When the splitting of SiI2N(CH3)2* into N(CH3)2* and SiI2* on the scandium/silicon-terminated (010) face of ScSi (c the shortest axis, b the longest) is calculated with rev-vdW-DF2 (remark: a reactant or product has no intact minimum; further bonds break past the saddle), the N-Si distance in the transition state (breaking bond) is 2.71 Å, the magnitude of the transition state's imaginary frequency (rigid slab) is 115 cm-1, the net Bader charge on the adsorbate in the transition state is -1.36 e and the zero-point correction to the forward barrier is -0.06 eV.